Simulation summary

Task: estimate the DFT-PBEsol result for monoclinic HfTa2Mo3C6 (space group Pm) (sheared by +5.4% between the [001] and [010] axes).
Answer: ⟨dNN⟩ 2.131 Å, shortest center-to-vertex distance in the Ta coordination polyhedron 2.123 Å and distance from tantalum to the furthest atom in its first coordination sphere 2.286 Å

Task: estimate the DFT-PBE result for trigonal MgCuSe2 (space group P3m1) (sheared by +3% between the [11-20] and [0001] axes).
Answer: ⟨dNN⟩ 2.461 Å, shortest center-to-vertex distance in the Se coordination polyhedron 2.435 Å and distance from selenium to the furthest atom in its first coordination sphere 2.624 Å